DFT results

GaNaCl3Br (space group P1) | DD-RSH-CAM | calculated bandgap energy: 7.30 eV
Co-Pd compound CoPd (space group Pmma), -3% biaxial strain in the (001) plane | PBEsol | electronic density of states near the Fermi level (within about 0.2 eV): 1.000 states/eV per atom | average vF: 2.898 10⁵ m/s | spin polarization ratio near the Fermi energy: -73.02 % | highest spin moment of any atom: 1.871 μB | spin-orbit-induced magnetic anisotropy energy (positive for an easy axis): 0.023 meV per atom | Ku: 0.301 MJ/m³ [experiment: unstrained CoPd (phase not stated): ordered moment = 2 μB (for Co, neutron diffraction)]